We ran PET-OMat-S (machine-learned potential) on the (10-11) surface of AsTe2 (P-3m1) (15.0 Å film) and found that its specific surface energy is 0.23 J/m².
When the (001) surface of In (P4132) (8.1 Å film) is calculated with DFT-PBEsol, the specific surface energy is 0.41 J/m². Experiment gives In (I4/mmm) a mean surface energy of 0.6 J/m².
We ran DFT-PBEsol on NbNiSi(0 0 1) (Pnma) (10.5 Å film) and found that its specific surface energy is 3.00 J/m².
When K2AgVS4(0 1 0) (Fddd) (12.8 Å film) is calculated with DFT-PBEsol, the specific surface energy is 0.24 J/m².
We ran HSE12 on ScZr8(10-10) (P6/mmm) (14.9 Å film) (remark: doubtful: it includes the strain energy of another functional's geometry) and found that its specific surface energy is 2.16 J/m².
We ran DFT-PBEsol on ordered Hf0.5Zr0.5Zn2(1 0 0) (Immm) (8.5 Å film) and found that its specific surface energy is 1.88 J/m².
When the (11-20) surface of LaScO3 (P-6m2) (14.8 Å film) is calculated with DFT-PBEsol, the specific surface energy is 1.67 J/m².
We ran hybrid DFT (HSE06) on RbCl2F(0 1 0) (Cm) (6.9 Å film) and found that its specific surface energy is 0.11 J/m².
We ran MACE-MPA-0 (machine-learned potential) on Mn4CuAl5(1 1 0) (P4/mmm) (3.9 Å film) and found that its specific surface energy is 1.69 J/m².
When Cu2GeSSe2(1 0 0) (Cmc21) (17.3 Å film) is calculated with PET-OMat-S (machine-learned potential), the specific surface energy is 0.14 J/m².
We ran PET-OMat-S (machine-learned potential) on Ta3NbV(1 0 0) (C2/m) (6.6 Å film) and found that its specific surface energy is 2.34 J/m².
When nickel disulfide(1 0 0) (Pnnm) (13.6 Å film) is calculated with hybrid DFT (HSE06) (remark: doubtful: it includes the strain energy of another functional's geometry), the specific surface energy is 0.50 J/m².